{"compound": "Ti3AuN", "space_group": "Pm-3m", "system": "+1% biaxial strain in the (001) plane", "method": "PET-OMat-S (machine-learned potential)", "elastic strain energy [meV atom⁻¹]": 2.774, "mean in-plane stress σ_∥ (positive = tensile) [GPa]": 3.127}
{"compound": "InScN2", "space_group": "P4/nmm, No. 129", "system": "(001) biaxial strain, ε = -0.75%", "method": "DFT-r2SCAN", "elastic strain energy [meV atom⁻¹]": 1.696, "mean in-plane stress σ_∥ (positive = tensile) [GPa]": -2.758}
{"compound": "cuprite (Cu2O)", "system": "(111) biaxial strain, ε = +3%", "method": "PET-MAD-S 1.6 (machine-learned potential)", "elastic strain energy [meV atom⁻¹]": 4.151, "mean in-plane stress σ_∥ (positive = tensile) [GPa]": 2.056}
{"compound": "A-type La2O3", "system": "under +3.6% shear between [1-100] and [0001]", "method": "PET-MAD-S 1.6 (machine-learned potential)", "elastic strain energy [meV atom⁻¹]": 3.432, "shearing stress [GPa]": 1.923}
{"compound": "RbLaIn2Cl6", "space_group": "R3", "system": "+1.6% biaxial strain in the (10-10) plane", "method": "r²SCAN+rVV10+SOC", "elastic strain energy [meV atom⁻¹]": 0.299, "mean in-plane stress σ_∥ (positive = tensile) [GPa]": 0.099}
{"compound": "NbAlO4", "space_group": "Cmmm, No. 65", "system": "uniaxial strain ∥ [100]: -1.5%", "method": "DFT-r2SCAN", "elastic strain energy [meV atom⁻¹]": 4.741, "axial stress under uniaxial loading (tensile positive) [GPa]": -9.494}
{"compound": "Sr2AsCl", "space_group": "R-3m, No. 166", "system": "(0001) biaxial strain, ε = +1%", "method": "DFT-r2SCAN", "elastic strain energy [meV atom⁻¹]": 1.330, "mean in-plane stress σ_∥ (positive = tensile) [GPa]": 0.673}
{"compound": "hexagonal diamond Sn", "space_group": "P63/mmc", "system": "-1.5% biaxial strain in the (0001) plane, other dimensions held", "method": "GFN1-xTB (tight binding)", "elastic strain energy [meV atom⁻¹]": 6.545, "mean in-plane stress σ_∥ (positive = tensile) [GPa]": -2.113}
{"compound": "PtRbO6Cl", "space_group": "P312, No. 149", "system": "uniaxial strain ∥ [0001]: +0.5%", "method": "DFT-PBEsol", "elastic strain energy [meV atom⁻¹]": 0.070, "axial stress under uniaxial loading (tensile positive) [GPa]": 0.315}
{"compound": "BaSr3O4", "space_group": "Pm-3m", "system": "+2% biaxial strain in the (001) plane, other dimensions held", "method": "DFT-r2SCAN", "elastic strain energy [meV atom⁻¹]": 9.059, "mean in-plane stress σ_∥ (positive = tensile) [GPa]": 3.731}
{"compound": "PtNa2I6", "space_group": "R-3, No. 148", "system": "uniaxial strain ∥ [11-20]: +1.5%", "method": "PET-OMat-S+D3(BJ) (machine-learned potential)", "elastic strain energy [meV atom⁻¹]": 0.425, "axial stress under uniaxial loading (tensile positive) [GPa]": 0.282}
{"compound": "AuTa", "space_group": "P4/nmm, No. 129", "system": "uniaxial strain ∥ [100]: -1.2%", "method": "EAM (force field)", "elastic strain energy [meV atom⁻¹]": 1.026, "axial stress under uniaxial loading (tensile positive) [GPa]": -1.639}
{"compound": "CuSrSeF", "space_group": "P4/nmm, No. 129", "system": "uniaxial strain ∥ [110]: -1%", "method": "DFT-r2SCAN", "elastic strain energy [meV atom⁻¹]": 0.374, "axial stress under uniaxial loading (tensile positive) [GPa]": -0.663}
{"compound": "chalcopyrite CuBSe2", "system": "[001] axis strained by -4.5%, remaining dimensions unchanged", "method": "DFT-r2SCAN", "elastic strain energy [meV atom⁻¹]": 15.71, "axial stress under uniaxial loading (tensile positive) [GPa]": -6.641}
{"compound": "Ga2InN3", "space_group": "I-4m2, No. 119", "system": "uniaxial strain ∥ [001]: +1.5%", "method": "DFT-PBEsol", "elastic strain energy [meV atom⁻¹]": 1.201, "axial stress under uniaxial loading (tensile positive) [GPa]": 2.116}
{"compound": "Sn2CaS3", "space_group": "I4/mmm, No. 139", "system": "uniaxial strain ∥ [100]: +1%", "method": "PET-OMAD-S (machine-learned potential)", "elastic strain energy [meV atom⁻¹]": 0.433, "axial stress under uniaxial loading (tensile positive) [GPa]": 0.587}